[r²SCAN+rVV10] bismuth indium tin telluride BiIn2SnTe4 (space group No. 10): DOS at E_F = 0.38 per eV per atom